Simulation summary

At the optB88-vdW//r2SCAN+rVV10 level, H2 adsorbed on amorphous Al₂O₃ with adsorbed O-Co(CO)₂* (OH density 7.2 per nm²) from the reaction of CpCo(CO)2 with O-H* that releases cyclopentadiene (1.11 nm² of surface per supercell) (remark: not checked against measurements; one patch of a glass that a learned potential made; the slab has a lower form) shows an energy of molecular adsorption, with negative values meaning bound of -0.10 eV.

At the optB88-vdW//r2SCAN+rVV10 level, pentakis(dimethylamido)tantalum adsorbed on a full inhibitor layer of aniline (bound by aniline → C6H6N* + ½ H2; 2.7 per nm²), less one molecule per cell, on bare W(110) (1.48 nm² cell) (remark: not checked against measurements) shows an energy of molecular adsorption, with negative values meaning bound of -1.24 eV.

At the optB88-vdW//r2SCAN+rVV10 level, HfCl4 adsorbed on a full inhibitor layer of (dimethylamino)trimethylsilane (bound by SiMe3(NMe2) → SiC5H14N* + ½ H2; 1.9 per nm²) on clean Cu(110) (1.08 nm² of surface per supercell) (remark: not checked against measurements) shows an energy of molecular adsorption, with negative values meaning bound of -0.98 eV.

According to r2SCAN+rVV10, tetrakis(dimethylamido)hafnium adsorbed on a full inhibitor layer of aniline (bound by aniline → C6H6N* + ½ H2; 3.9 per nm²) on bare cubic-phase TaN(100) with a distortion (1.54 nm² of surface per supercell) (remark: not checked against measurements; its electronic state is in doubt; the ideal slab's distortion is peculiar to this cell) has an energy of molecular adsorption, with negative values meaning bound of -0.82 eV.

At the rev-vdW-DF2//r2SCAN+rVV10 level, bis(acetylacetonato)dicarbonylruthenium adsorbed on a full inhibitor layer of butanethiol (bound by BuSH → C4H9S* + ½ H2; 5.7 per nm²), less one molecule per cell, on clean Ru(0001) (1.57 nm² of surface per supercell) (remark: not checked against measurements) shows an energy of molecular adsorption, with negative values meaning bound of -0.67 eV.

At the optB88-vdW//r2SCAN+rVV10 level, (ethylcyclopentadienyl)(pyrrolyl)ruthenium adsorbed on a full inhibitor layer of acetylacetone (enol) (bound by Hacac → C5H7O2* + ½ H2; 3.4 per nm²), less one molecule per cell, on clean TiN (100) facet (1.78 nm² of surface per supercell) (remark: not checked against measurements) shows an energy of molecular adsorption, with negative values meaning bound of -0.84 eV.

At the optB88-vdW//r2SCAN+rVV10 level, H2 adsorbed on a full inhibitor layer of 3-hexyne (bound by hexyne + H* → C6H11*; 2.8 per nm²) on wurtzite-structure (B4) CoO(0001) with 5.7 bridging OH per nm², standing in for the native oxide of cobalt (1.40 nm² of surface per supercell) (remark: r2SCAN+rVV10 missed its lab check on layers' densities and losses; this method nearly closes the oxide's gap) shows an energy of molecular adsorption, with negative values meaning bound of -0.08 eV.

According to r2SCAN+rVV10, tetrakis(dimethylamido)hafnium adsorbed on a full inhibitor layer of aniline (bound by aniline + OH* → C6H6N* + H2O; 3.8 per nm²) on model Ru native oxide: disordered RuO₂ overlayer on Ru(0001), 3.8 OH per nm² (1.57 nm² of surface per supercell) (remark: not checked against measurements; one patch of a glass that a learned potential made) has an energy of molecular adsorption, with negative values meaning bound of -0.69 eV.

According to HSE06-D3(BJ)//r2SCAN+rVV10, bis(ethylbenzene)molybdenum adsorbed on amorphous Si₂N₂O substrate exposing 1.7 NH₂, 3.4 OH and 3.4 NH sites per square nanometer (1.18 nm² of surface per supercell) (remark: not checked against measurements; one patch of a glass that a learned potential made; the slab has a lower form) has an energy of molecular adsorption, with negative values meaning bound of -1.09 eV.

At the optB88-vdW//r2SCAN+rVV10 level, bis(2,4-dimethylpentadienyl)ruthenium adsorbed on bare Pt(111) (1.07 nm² cell) (remark: not checked against measurements; its electronic state is in doubt; the adsorbed molecule has a nearly broken bond) shows an energy of molecular adsorption, with negative values meaning bound of -2.37 eV.

At the optB88-vdW//r2SCAN+rVV10 level, MoO2Cl2 adsorbed on a full inhibitor layer of phenylphosphonic acid (bound by PhPO3H2 + OH* → PC6H6O3* + H2O; 3.4 per nm²), less one molecule per cell, on a-SiO₂ slab with 4.1 surface OH per nm² (1.45 nm² of surface per supercell) (remark: not checked against measurements; one patch of a glass that a learned potential made; the slab has a lower form) shows an energy of molecular adsorption, with negative values meaning bound of -1.42 eV.

According to optB88-vdW//r2SCAN+rVV10, MoF6 adsorbed on molybdenum (110) surface with an ordered (2×1) oxygen adlayer in three-fold hollows at half-monolayer coverage (1.12 nm² of surface per supercell) (remark: not checked against measurements; includes a rearrangement of the surface) has an energy of molecular adsorption, with negative values meaning bound of -1.73 eV.